Relaxed structures from a DFT study of an N dangling bond (backed by two Si) near the interface of Si3N4 on Si(001)

They can include metastable forms and reference structures, such as a clean host or a free molecule. Learned potentials proposed many of the starting structures, and made any amorphous part.

A reaction's end (H18N72Si163, charge +1, net moment 1 μB), relaxed in r2SCAN:
253
Lattice="11.5491 0 0 0 11.5491 0 0.5542 0.4135 28.1478" pbc="T T T"
N 6.869 3.527 0.04
Si 6.565 8.947 0.038
N 11.417 5.016 0.112
N 6.573 10.637 0.138
H 0.097 5.992 0.256
N 4.042 3.926 0.473
N 4.164 0.222 0.583
Si 9.726 0.446 0.8
Si 9.93 4.548 0.977
Si 9.723 8.464 0.968
Si 2.485 3.45 1.143
Si 5.644 3.794 1.217
Si 2.557 11.518 1.24
Si 2.815 7.723 1.327
Si 5.653 11.411 1.416
Si 5.212 7.832 1.543
Si 9.969 2.361 2.23
Si 2.128 5.662 2.347
Si 9.771 6.386 2.384
Si 5.885 5.808 2.509
Si 9.635 10.191 2.499
Si 5.997 1.915 2.583
Si 2.165 9.631 2.583
Si 2.271 1.804 2.714
Si 5.717 9.669 2.935
Si 8.039 2.159 3.73
Si 0.187 6.05 3.7
Si 0.206 2.143 3.792
Si 7.874 6.049 3.771
Si 0.1 9.881 3.772
Si 3.968 5.769 3.889
Si 7.821 9.85 3.959
Si 4.151 1.929 4.057
Si 3.839 9.737 4.224
Si 0.181 4.108 5.114
Si 7.93 4.079 5.118
Si 0.167 7.923 5.148
Si 0.165 0.223 5.2
Si 7.896 0.272 5.232
Si 7.853 7.884 5.246
Si 4.047 3.925 5.304
Si 3.955 7.695 5.321
Si 4.006 0.121 5.499
Si 9.829 4.058 6.517
Si 9.809 0.182 6.604
Si 2.063 4.028 6.561
Si 6.024 4.029 6.558
Si 5.932 7.84 6.603
Si 2.023 7.851 6.613
Si 9.809 7.861 6.555
Si 2.012 0.206 6.689
Si 6.014 0.189 6.685
Si 9.811 2.153 7.919
Si 9.812 5.948 7.935
Si 5.977 2.148 7.981
Si 2.037 2.155 7.987
Si 2.054 5.929 7.954
Si 5.968 5.926 7.955
Si 2.069 9.774 7.973
Si 5.973 9.761 7.973
Si 9.808 9.774 7.952
Si 4.008 2.159 9.291
Si 7.909 2.155 9.316
Si 11.685 2.156 9.349
Si 4.008 5.947 9.274
Si 7.888 5.949 9.306
Si 11.711 5.936 9.332
Si 7.885 9.745 9.336
Si 4.02 9.783 9.3
Si 11.717 9.751 9.349
Si 4.015 0.195 10.593
Si 7.89 0.188 10.601
Si 11.719 0.182 10.624
Si 3.996 4.067 10.682
Si 7.877 4.069 10.713
Si 11.718 4.066 10.74
Si 4.013 7.842 10.664
Si 7.873 7.823 10.725
Si 11.731 7.823 10.735
Si 5.949 0.232 11.919
Si 2.103 0.212 11.958
Si 5.915 4.088 12.045
Si 9.799 11.679 11.962
Si 2.109 4.081 12.1
Si 9.796 4.084 12.086
Si 2.132 7.828 12.092
Si 5.907 7.822 12.062
Si 9.798 7.793 12.091
Si 5.952 9.854 13.232
Si 5.887 2.13 13.322
Si 9.808 2.07 13.258
Si 2.093 9.844 13.3
Si 9.799 9.765 13.343
Si 2.138 2.106 13.365
Si 5.87 5.932 13.541
Si 2.157 5.948 13.583
Si 9.806 5.935 13.58
Si 7.872 2.044 14.541
Si 11.709 2.039 14.61
Si 7.831 9.725 14.619
Si 4.05 10.021 14.564
Si 11.736 9.762 14.675
Si 4.026 2.207 14.799
Si 7.803 5.887 14.892
Si 11.778 5.961 14.959
Si 4.031 5.946 15.114
Si 7.781 11.692 15.863
Si 4.117 8.236 15.983
Si 11.691 11.696 15.982
Si 4.014 0.28 16.113
Si 7.829 3.798 16.06
Si 11.789 3.846 16.076
Si 7.767 7.897 16.141
Si 11.852 7.994 16.248
Si 4.011 3.835 16.568
H 9.641 9.807 17.044
Si 9.814 3.47 17.237
Si 9.673 11.619 17.202
Si 9.745 8.279 17.327
Si 2.013 0.262 17.414
H 9.743 1.901 17.386
Si 2.363 8.706 17.422
Si 6.016 11.708 17.398
Si 5.903 8.539 17.478
Si 6.174 3.236 17.659
Si 1.856 3.344 17.739
N 6.074 10.143 18.188
N 2.084 10.272 18.273
N 6.296 1.561 18.444
N 1.713 1.69 18.444
N 2.776 7.444 18.551
N 5.654 7.375 18.736
H 6.391 6.679 18.822
N 9.806 4.114 18.863
N 1.343 4.556 18.928
H 11.601 7.182 18.907
H 6.769 10.11 18.945
N 6.653 4.35 18.95
N 4.019 5.098 19.445
Si 4.181 6.83 19.417
N 11.13 9.807 19.505
Si 9.982 11.145 19.474
Si 1.365 7.349 19.56
Si 8.227 4.08 19.692
Si 9.803 8.709 19.668
N 10.702 0.996 19.823
Si 11.352 4.256 19.777
Si 1.228 10.168 19.829
Si 0.743 1.39 19.976
Si 6.433 1.685 20.222
Si 5.37 4.296 20.201
N 8.767 10.093 20.198
Si 2.466 4.889 20.282
N 7.819 2.635 20.612
N 1.679 8.75 20.557
N 5.105 2.693 20.689
N 0.576 2.949 20.66
N 1.756 6.342 20.831
N 1.562 11.564 20.822
H 3.998 10.239 20.882
N 9.267 7.736 21.008
N 8.401 5.035 21.116
H 6.095 8.595 21.135
N 4.176 7.173 21.192
N 10.96 5.05 21.29
N 6.005 0.558 21.507
Si 2.602 7.733 21.542
H 6.548 5.755 21.628
Si 8.337 9.201 21.641
N 5.786 5.09 21.678
Si 9.605 6.131 21.705
N 3.103 4.379 21.826
N 6.611 9.207 21.766
N 3.986 10.401 21.89
Si 11.258 3.44 22.035
Si 8.327 3.556 21.998
Si 4.893 1.792 22.155
Si 4.297 5.702 22.223
Si 2.646 11.485 22.225
Si 5.697 10.572 22.298
N 3.184 1.577 22.373
N 9.8 2.732 22.389
H 11.597 8.777 22.513
Si 2.509 3.104 22.837
H 11.034 11.563 22.815
N 11.314 7.968 23.056
N 2.425 8.075 23.129
N 0.827 3.026 23.226
N 8.962 9.517 23.266
N 9.308 6.401 23.44
N 8.013 3.789 23.713
N 5.453 2.034 23.817
Si 9.829 8.067 23.849
N 2.102 10.838 23.811
N 10.897 11.508 23.823
N 8.231 0.928 23.872
Si 9.123 2.394 23.911
N 4.227 5.946 23.928
Si 1.114 7.425 23.937
N 6.05 10.825 24.012
N 1.366 5.783 24.094
Si 9.234 11.067 24.19
H 4.438 7.916 24.266
Si 2.676 9.25 24.323
Si 6.596 0.88 24.448
N 3.086 3.523 24.382
H 0.594 5.26 24.492
Si 8.4 5.307 24.484
Si 2.831 5.197 24.75
N 4.307 8.82 24.709
Si 11.992 2.734 24.847
Si 0.807 11.531 24.78
N 7.053 6.287 24.895
Si 5.503 5.631 25.025
N 10.286 2.493 25.091
Si 4.473 2.79 25.067
N 1.415 8.427 25.335
Si 5.564 9.769 25.292
N 1.299 1.476 25.545
N 10.111 8.382 25.574
N 5.246 4.129 25.799
N 11.951 4.076 25.912
N 8.826 10.83 25.873
N 9.119 4.873 26.023
N 6.588 1.004 26.198
N 11.899 10.704 26.157
N 3.935 1.724 26.319
Si 10.312 3.712 26.258
N 6.995 8.833 26.294
Si 11.675 9.025 26.269
Si 6.778 7.066 26.449
Si 8.832 9.216 26.363
N 2.82 5.332 26.494
N 4.77 10.57 26.544
N 5.203 6.511 26.582
Si 2.315 1.709 26.94
Si 5.048 0.631 27.003
H 4.038 10.037 26.994
Si 8.014 11.933 27.034
Si 4.448 5.055 27.074
Si 1.424 4.568 27.162
H 10.262 3.263 27.651
Si 8.589 5.08 27.683
N 7.797 6.578 27.702
Si 12.012 11.064 27.83
N 9.043 1.322 27.918
N 2.064 3.173 27.944
H 2.984 8.319 28.046
N 11.617 9.238 28.042
N 2.045 11.879 28.006
H 7.754 2.971 28.12
H 8.393 7.308 28.082
N 8.849 8.996 28.076

A reaction's end (H18N72Si163, charge +1, net moment 1 μB), relaxed in r2SCAN:
253
Lattice="11.5491 0 0 0 11.5491 0 0.5542 0.4135 28.1478" pbc="T T T"
N 6.868 3.532 0.031
Si 6.566 8.951 0.035
N 11.414 5.02 0.104
N 6.569 10.641 0.129
H 0.101 5.993 0.258
N 4.043 3.929 0.468
N 4.163 0.221 0.577
Si 9.724 0.45 0.797
Si 9.928 4.553 0.975
Si 9.722 8.467 0.962
Si 2.485 3.453 1.142
Si 5.646 3.798 1.213
Si 2.555 11.52 1.236
Si 2.816 7.725 1.327
Si 5.652 11.414 1.412
Si 5.214 7.835 1.542
Si 9.968 2.364 2.227
Si 2.128 5.664 2.348
Si 9.77 6.389 2.381
Si 5.886 5.809 2.508
Si 9.634 10.194 2.493
Si 5.997 1.918 2.581
Si 2.164 9.634 2.581
Si 2.27 1.806 2.712
Si 5.718 9.673 2.933
Si 8.038 2.161 3.732
Si 0.186 6.051 3.7
Si 0.205 2.146 3.792
Si 7.874 6.05 3.772
Si 0.099 9.883 3.77
Si 3.969 5.77 3.89
Si 7.822 9.851 3.958
Si 4.15 1.93 4.058
Si 3.839 9.739 4.222
Si 0.181 4.11 5.118
Si 7.929 4.08 5.122
Si 0.166 7.924 5.148
Si 0.164 0.224 5.201
Si 7.895 0.272 5.234
Si 7.853 7.886 5.247
Si 4.047 3.927 5.308
Si 3.954 7.697 5.322
Si 4.006 0.121 5.5
Si 9.828 4.059 6.522
Si 9.809 0.181 6.606
Si 2.064 4.031 6.568
Si 6.022 4.031 6.565
Si 5.932 7.841 6.604
Si 2.021 7.852 6.614
Si 9.807 7.862 6.557
Si 2.012 0.204 6.692
Si 6.013 0.186 6.689
Si 9.81 2.151 7.923
Si 9.811 5.951 7.941
Si 5.976 2.146 7.985
Si 2.038 2.154 7.991
Si 2.055 5.934 7.962
Si 5.966 5.931 7.964
Si 2.068 9.771 7.979
Si 5.972 9.757 7.979
Si 9.806 9.771 7.956
Si 4.007 2.156 9.297
Si 7.908 2.151 9.32
Si 11.71 5.937 9.339
Si 4.008 5.96 9.288
Si 7.887 5.951 9.316
Si 7.885 9.74 9.343
Si 4.019 9.775 9.308
Si 11.685 2.153 9.352
Si 11.715 9.747 9.354
Si 4.016 0.186 10.595
Si 7.889 0.184 10.605
Si 11.717 0.178 10.627
Si 3.996 4.072 10.68
Si 7.877 4.066 10.717
Si 11.716 4.063 10.742
Si 4.014 7.849 10.7
Si 7.872 7.821 10.742
Si 11.728 7.822 10.748
Si 5.947 0.224 11.923
Si 2.104 0.206 11.957
Si 5.912 4.089 12.043
Si 9.798 11.673 11.967
Si 2.11 4.083 12.097
Si 9.796 4.075 12.092
Si 2.12 7.832 12.123
Si 5.916 7.829 12.1
Si 9.797 7.785 12.11
Si 2.145 2.105 13.349
Si 5.879 2.128 13.31
Si 9.805 2.061 13.265
Si 2.073 9.857 13.33
Si 5.976 9.869 13.275
Si 9.797 9.761 13.353
Si 2.141 5.934 13.601
Si 5.88 5.915 13.559
Si 9.802 5.92 13.593
Si 7.85 2.023 14.528
Si 11.73 2.025 14.593
Si 4.046 10.021 14.574
Si 7.861 9.739 14.677
Si 11.709 9.778 14.716
Si 4.024 2.197 14.791
Si 7.809 5.847 14.92
Si 11.764 5.926 14.988
Si 4.026 5.927 15.116
Si 7.854 11.72 15.919
Si 4.123 8.219 15.974
Si 11.639 11.728 16.018
Si 4.016 0.282 16.122
Si 7.872 3.744 16.076
Si 11.721 3.794 16.095
Si 7.775 7.867 16.145
Si 11.84 7.979 16.246
Si 4 3.809 16.573
H 9.611 9.79 17.129
Si 9.684 0.681 17.288
Si 9.802 3.156 17.282
Si 9.743 8.302 17.312
Si 2.363 8.68 17.4
Si 6.032 11.703 17.391
Si 1.994 11.788 17.403
Si 5.91 8.53 17.468
Si 6.178 3.22 17.645
Si 1.813 3.311 17.734
N 6.077 10.134 18.178
N 2.108 10.248 18.257
N 1.629 1.641 18.478
N 6.286 1.551 18.453
N 2.775 7.435 18.55
N 5.661 7.377 18.742
H 6.391 6.672 18.813
N 9.815 3.999 18.869
N 6.659 4.336 18.942
N 1.346 4.527 18.938
H 11.59 7.181 18.903
H 6.793 10.097 18.915
N 4.027 5.099 19.436
Si 4.185 6.833 19.41
N 11.133 9.891 19.442
Si 9.929 11.156 19.407
Si 1.359 7.332 19.546
Si 9.824 8.715 19.618
Si 8.236 4.068 19.669
Si 11.341 4.25 19.758
Si 1.246 10.149 19.796
Si 0.788 1.368 20.053
N 8.75 10.078 20.125
N 10.674 0.874 20.224
Si 6.428 1.685 20.217
Si 5.38 4.302 20.189
Si 2.481 4.892 20.266
H 10.053 1.655 20.405
N 7.837 2.618 20.609
N 1.639 8.733 20.553
N 5.116 2.704 20.697
N 0.516 2.927 20.657
N 1.755 6.332 20.821
N 1.597 11.536 20.808
H 4.011 10.249 20.873
N 9.303 7.76 20.987
N 8.403 5.048 21.084
H 6.129 8.65 21.055
N 4.167 7.173 21.185
N 10.962 5.068 21.268
N 6.003 0.56 21.503
Si 2.589 7.726 21.533
H 6.529 5.794 21.604
Si 8.354 9.214 21.603
N 5.792 5.102 21.667
Si 9.605 6.149 21.681
N 6.629 9.215 21.741
N 3.102 4.373 21.814
N 3.997 10.394 21.884
Si 11.259 3.487 22.044
Si 8.309 3.587 21.991
Si 4.895 1.794 22.153
Si 4.296 5.704 22.214
Si 2.663 11.473 22.231
Si 5.709 10.571 22.291
N 3.18 1.574 22.362
N 9.794 2.775 22.379
H 11.604 8.764 22.488
Si 2.514 3.106 22.836
H 11.036 11.566 22.801
N 11.317 7.97 23.049
N 2.422 8.076 23.119
N 0.829 3.039 23.218
N 8.974 9.538 23.233
N 9.297 6.415 23.416
N 8 3.806 23.705
N 5.45 2.032 23.814
Si 9.827 8.081 23.829
N 2.108 10.837 23.808
N 10.902 11.521 23.811
N 8.231 0.941 23.856
Si 9.113 2.412 23.901
N 4.226 5.945 23.919
Si 1.113 7.427 23.933
N 6.06 10.822 24.003
N 1.364 5.784 24.091
H 4.446 7.921 24.245
Si 9.238 11.079 24.175
Si 2.678 9.245 24.319
Si 6.597 0.88 24.441
N 3.089 3.525 24.377
H 0.599 5.27 24.517
Si 8.397 5.325 24.474
Si 2.832 5.199 24.746
N 4.311 8.82 24.698
Si 11.991 2.74 24.84
Si 0.809 11.536 24.773
N 7.049 6.3 24.888
Si 5.502 5.637 25.02
N 10.282 2.508 25.074
Si 4.476 2.793 25.066
N 1.415 8.428 25.329
Si 5.566 9.769 25.286
N 1.3 1.482 25.535
N 10.106 8.392 25.555
N 5.248 4.134 25.794
N 11.951 4.079 25.907
N 8.822 10.836 25.856
N 9.119 4.887 26.01
N 11.898 10.71 26.148
N 6.588 1.006 26.189
Si 10.309 3.723 26.247
N 3.935 1.727 26.315
N 6.993 8.839 26.285
Si 11.672 9.031 26.26
Si 6.775 7.073 26.445
Si 8.83 9.223 26.352
N 2.82 5.333 26.489
N 4.764 10.574 26.53
N 5.2 6.515 26.575
Si 2.315 1.713 26.936
Si 5.047 0.632 26.998
H 4.04 10.038 26.989
Si 8.013 11.937 27.027
Si 4.449 5.058 27.07
Si 1.424 4.571 27.159
H 10.252 3.265 27.636
Si 8.588 5.086 27.676
N 7.795 6.584 27.695
Si 12.01 11.068 27.824
N 9.046 1.324 27.907
N 2.064 3.176 27.94
H 2.984 8.319 28.046
N 11.613 9.241 28.031
N 2.045 11.881 27.998
H 7.755 2.976 28.114
H 8.393 7.313 28.075
N 8.85 9.002 28.065

A reaction's end (H18N72Si163, charge +1, net moment 1 μB), relaxed in r2SCAN:
253
Lattice="11.5491 0 0 0 11.5491 0 0.5542 0.4135 28.1478" pbc="T T T"
N 6.831 3.491 0.047
N 11.388 4.986 0.079
Si 6.538 8.916 0.052
N 6.545 10.608 0.144
H 0.074 5.961 0.225
N 4.012 3.908 0.463
N 4.142 0.205 0.581
Si 9.699 0.434 0.795
Si 9.917 4.517 0.976
Si 9.706 8.436 0.987
Si 2.453 3.434 1.132
Si 5.61 3.775 1.221
Si 2.534 11.508 1.243
Si 2.799 7.716 1.339
Si 5.631 11.396 1.419
Si 5.192 7.816 1.56
Si 9.961 2.346 2.229
Si 2.115 5.653 2.35
Si 9.768 6.36 2.38
Si 5.874 5.791 2.513
Si 9.625 10.185 2.494
Si 5.98 1.903 2.589
Si 2.154 9.628 2.593
Si 2.257 1.799 2.714
Si 5.709 9.661 2.943
Si 8.03 2.164 3.728
Si 0.183 6.053 3.707
Si 0.199 2.15 3.797
Si 7.869 6.047 3.77
Si 0.092 9.891 3.777
Si 3.96 5.77 3.894
Si 7.817 9.859 3.961
Si 4.138 1.936 4.061
Si 3.833 9.745 4.23
Si 0.192 4.116 5.123
Si 7.937 4.084 5.122
Si 0.175 7.932 5.149
Si 0.171 0.233 5.205
Si 7.901 0.282 5.232
Si 7.864 7.891 5.24
Si 4.054 3.932 5.314
Si 3.963 7.703 5.324
Si 4.011 0.13 5.505
Si 9.839 4.077 6.522
Si 9.817 0.203 6.606
Si 2.077 4.053 6.576
Si 6.034 4.051 6.565
Si 2.034 7.874 6.618
Si 5.947 7.866 6.599
Si 9.819 7.882 6.556
Si 2.02 0.228 6.696
Si 6.024 0.213 6.686
Si 9.832 2.174 7.924
Si 9.837 5.972 7.937
Si 2.063 2.177 7.997
Si 5.999 2.17 7.987
Si 2.091 5.96 7.969
Si 5.997 5.958 7.955
Si 2.093 9.798 7.98
Si 6 9.787 7.973
Si 9.829 9.797 7.952
Si 4.036 2.192 9.302
Si 7.933 2.186 9.322
Si 0.19 5.976 9.334
Si 4.055 6.007 9.29
Si 7.916 5.988 9.31
Si 4.052 9.822 9.301
Si 7.912 9.782 9.34
Si 11.709 2.19 9.353
Si 0.189 9.786 9.352
Si 4.059 0.225 10.605
Si 7.929 0.224 10.61
Si 11.753 0.218 10.627
Si 4.057 4.115 10.676
Si 7.915 4.107 10.711
Si 11.758 4.105 10.737
Si 0.218 7.864 10.741
Si 4.074 7.909 10.694
Si 7.915 7.864 10.731
Si 5.993 0.265 11.937
Si 9.839 0.182 11.974
Si 2.14 0.258 11.959
Si 5.966 4.123 12.058
Si 9.834 4.137 12.08
Si 2.168 4.156 12.071
Si 9.836 7.844 12.104
Si 2.173 7.896 12.094
Si 5.979 7.898 12.104
Si 9.861 2.133 13.259
Si 2.227 2.185 13.316
Si 5.962 2.158 13.339
Si 2.123 9.902 13.323
Si 6.075 9.93 13.312
Si 9.846 9.818 13.355
Si 5.921 5.978 13.539
Si 2.199 6.014 13.568
Si 9.841 5.982 13.582
Si 11.813 2.178 14.543
Si 7.942 2.061 14.576
Si 4.11 10.046 14.55
Si 11.754 9.845 14.713
Si 4.084 2.236 14.792
Si 7.965 9.857 14.752
Si 7.837 5.934 14.898
Si 11.826 6.043 14.941
Si 4.071 5.986 15.096
Si 11.846 0.306 15.904
Si 4.138 8.265 15.976
Si 4.164 0.289 16.087
Si 8.145 0.28 16.074
Si 7.875 3.843 16.052
Si 11.814 3.956 16.062
Si 7.808 7.933 16.15
Si 11.829 8.044 16.262
Si 4.05 3.878 16.549
Si 9.855 3.438 17.199
H 9.669 9.792 17.172
Si 2.144 0.269 17.345
Si 10.144 1.077 17.325
Si 9.733 8.315 17.401
Si 2.35 8.701 17.386
Si 6.177 11.729 17.372
Si 5.927 8.56 17.467
Si 6.199 3.261 17.647
Si 1.893 3.385 17.708
N 6.114 10.166 18.176
N 2.033 10.281 18.225
N 6.286 1.584 18.435
N 1.807 1.706 18.372
H 8.795 11.182 18.404
N 2.778 7.438 18.524
N 5.658 7.401 18.732
N 9.78 4.124 18.843
H 6.42 6.743 18.874
H 11.6 7.157 18.87
N 10.745 0.792 19.024
N 6.655 4.352 18.97
N 1.335 4.478 19
H 6.74 10.101 18.985
N 4.019 5.108 19.442
Si 4.187 6.842 19.397
Si 1.359 7.342 19.522
Si 9.798 10.992 19.479
N 11.033 9.76 19.557
Si 0.726 1.331 19.732
Si 8.226 4.048 19.692
Si 11.294 4.204 19.762
Si 9.745 8.605 19.786
Si 1.151 10.144 19.759
Si 6.406 1.662 20.201
Si 5.366 4.293 20.199
Si 2.469 4.918 20.27
N 8.763 10.006 20.446
N 11.83 2.735 20.529
N 1.656 8.757 20.508
N 7.824 2.563 20.581
N 5.104 2.688 20.694
N 1.402 11.568 20.744
N 1.733 6.355 20.814
H 3.955 10.253 20.812
N 9.2 7.619 21.103
N 8.396 4.941 21.159
N 4.152 7.176 21.18
N 10.957 4.943 21.313
H 5.986 8.47 21.265
N 5.961 0.515 21.479
Si 2.575 7.75 21.512
N 5.759 5.084 21.683
H 6.539 5.728 21.66
N 3.066 4.364 21.805
Si 9.599 6.024 21.765
N 6.521 9.126 21.834
Si 8.255 9.068 21.779
N 3.904 10.394 21.823
Si 11.191 3.296 21.988
Si 8.303 3.45 22.002
Si 4.862 1.756 22.132
Si 4.267 5.7 22.213
Si 2.56 11.478 22.162
N 3.142 1.552 22.308
Si 5.625 10.535 22.287
N 9.75 2.58 22.392
H 11.519 8.762 22.567
Si 2.484 3.076 22.805
H 10.981 11.432 22.828
N 11.267 7.92 23.072
N 2.382 8.068 23.099
N 0.799 2.943 23.16
N 8.883 9.395 23.382
N 9.326 6.292 23.501
N 7.995 3.7 23.72
N 5.408 1.989 23.801
N 2.041 10.819 23.757
N 10.841 11.417 23.835
N 8.189 0.846 23.895
Si 9.091 2.304 23.932
N 4.196 5.923 23.919
Si 1.092 7.394 23.923
Si 9.806 7.969 23.918
N 5.979 10.796 24.003
N 1.347 5.752 24.062
Si 9.184 10.983 24.232
H 4.38 7.881 24.271
Si 2.634 9.237 24.297
Si 6.547 0.835 24.448
N 3.047 3.486 24.355
H 0.565 5.227 24.435
Si 8.376 5.212 24.511
Si 2.803 5.164 24.732
N 4.261 8.799 24.692
Si 11.98 2.697 24.806
Si 0.766 11.492 24.773
N 7.039 6.222 24.894
Si 5.476 5.596 25.013
N 10.28 2.432 25.081
Si 4.434 2.752 25.052
N 1.393 8.401 25.319
Si 5.523 9.732 25.291
N 1.276 1.439 25.523
N 10.103 8.318 25.628
N 5.205 4.093 25.78
N 11.936 4.042 25.866
N 8.808 10.78 25.914
N 9.087 4.774 26.044
N 6.556 0.961 26.195
N 11.894 10.666 26.16
N 3.903 1.686 26.306
Si 10.31 3.642 26.261
N 6.971 8.788 26.299
Si 11.665 8.987 26.285
Si 6.761 7.02 26.445
Si 8.813 9.162 26.394
N 2.792 5.302 26.473
N 5.178 6.476 26.566
N 4.739 10.531 26.551
Si 2.284 1.677 26.93
Si 5.016 0.596 27.003
H 4.014 9.995 27.01
Si 7.984 11.9 27.046
Si 1.395 4.535 27.133
Si 4.418 5.023 27.06
H 10.334 3.214 27.661
Si 8.565 5.025 27.696
N 7.785 6.531 27.69
Si 11.987 11.04 27.834
N 9.01 1.309 27.913
N 2.037 3.148 27.926
N 2.02 11.858 28.008
H 7.714 2.933 28.136
H 8.359 7.263 28.098
H 2.973 8.318 28.057
N 8.819 8.953 28.105
N 11.598 9.217 28.054
